Fe4Co3Pt (space group I4/mmm) by PBEsol+DMFT → long-time d-shell moment in the paramagnet (maximum over sites) 2.224 μB, maximum short-time (τ = 0) d-shell moment 2.583 μB
U-Sn compound USn (space group Pm3̄m) by DFT-r2SCAN → enthalpy of formation -0.2 eV/atom
KTlInTiCl6 (space group R3) by PBEsol+DMFT → long-time d-shell moment in the paramagnet (maximum over sites) 1.001 μB, maximum short-time (τ = 0) d-shell moment 1.389 μB
Pb₃Te₂Br₂ (space group C2/m), biaxial ε∥ = -1.5%, (001) plane by DFT-HSE06 → calculated electronic band gap 1.7 eV
PdPt3Ge8 (space group Pm-3m) by DFT-r2SCAN → mass per unit volume 9.681 g/cm3, ⟨dNN⟩ 2.606 angstrom, cell length a 6.021 angstrom, mean distance d_avg of the 4 nearest atoms from the Ge site 2.607 angstrom
6R-TaSe₂, +1% [112̄0] uniaxial strain, lateral dimensions fixed by r2SCAN+D3(BJ) → ⟨dNN⟩ 2.590 angstrom, d_min(Ta–first shell) 2.587 angstrom, maximum first-shell bond length around tantalum 2.601 angstrom
TaTiSi4 (space group P2/c) by DFT-PBEsol → calculated electronic band gap 0.0 eV
Na2Ge2Se5 (space group P21/c) by DFT-PBEsol → enthalpy of formation -0.6 eV/atom